Simulation summary

With DFT-LDA, we obtain for WRu2Pt (space group P4/mmm) a calculated band gap of 0.00 eV.
With DFT (PBEsol), we obtain for Cd3HgZn2Te6 (space group P3m1) (at 0.5 gigapascals) a volume of 31.7 Å³ per atom.